First-principles data

Compound & Space group & System & Theory & Result \\
\hline
GaAlAsSb & R3m, rhombohedral & (11-20) surface plane, slab thickness = 10.4 Å & r2SCAN & calculated smallest direct gap 1.095 eV \\
MgCdZn4Te6 (magnesium cadmium zinc telluride) & P3m1, trigonal & neutral Cd vacancy, cell size N_atoms = 48 & HSE06 & calculated widest gap near the Fermi level 1.735 eV; calculated gap between filled and empty levels 0.000 eV \\